Calculated properties

- HfO<sub>2</sub> in the tetragonal P42/nmc structure with La replacing 3.12% of the cations and H replacing 1.56% of the anions, cell and ions relaxed to zero stress, single Hf<sub>31</sub>LaO<sub>63</sub>H SQS cell: PBEsol (remark: not checked against measurements) short lattice constant of the pseudocubic cell 5.069 angstrom, pseudocubic lattice parameter b<sub>pc</sub>, with a<sub>pc</sub> ≤ b<sub>pc</sub> ≤ c<sub>pc</sub> 5.070 angstrom, max(a<sub>pc</sub>, b<sub>pc</sub>, c<sub>pc</sub>) 5.186 angstrom
- P21/c monoclinic phase of ZrO<sub>2</sub> with Sr dopants on 6.25% of cation sites and Nb co-dopants on 12.5%, cell and ions relaxed to zero stress, single Zr<sub>26</sub>Nb<sub>4</sub>Sr<sub>2</sub>O<sub>64</sub> SQS cell: HSE06 (remark: not checked against measurements) short lattice constant of the pseudocubic cell 5.167 angstrom, pseudocubic lattice parameter b<sub>pc</sub>, with a<sub>pc</sub> ≤ b<sub>pc</sub> ≤ c<sub>pc</sub> 5.212 angstrom, max(a<sub>pc</sub>, b<sub>pc</sub>, c<sub>pc</sub>) 5.327 angstrom
- Gd-doped antipolar orthorhombic Pbca HfO<sub>2</sub> with 6.25% Gd on the cation sites and 1.56% charge-compensating O vacancies on the O sites, Hf<sub>30</sub>Gd<sub>2</sub>O<sub>63</sub> SQS supercell, one configuration, matched to the polar phase's (111) plane at -2% biaxial strain, own lowest-energy orientation: PBEsol (remark: not checked against measurements) short lattice constant of the pseudocubic cell 4.998 angstrom, pseudocubic lattice parameter b<sub>pc</sub>, with a<sub>pc</sub> ≤ b<sub>pc</sub> ≤ c<sub>pc</sub> 5.039 angstrom, max(a<sub>pc</sub>, b<sub>pc</sub>, c<sub>pc</sub>) 5.187 angstrom
- La-substituted polar orthorhombic HfO<sub>2</sub> with La on 6.25% of cation sites and 1.56% of the O sites vacant to compensate it, Hf<sub>30</sub>La<sub>2</sub>O<sub>63</sub> SQS supercell, one configuration, matched to the polar phase's (001) plane at +2% biaxial strain, own lowest-energy orientation: r2SCAN+rVV10 (remark: not checked against measurements) short lattice constant of the pseudocubic cell 4.991 angstrom, pseudocubic lattice parameter b<sub>pc</sub>, with a<sub>pc</sub> ≤ b<sub>pc</sub> ≤ c<sub>pc</sub> 5.144 angstrom, max(a<sub>pc</sub>, b<sub>pc</sub>, c<sub>pc</sub>) 5.369 angstrom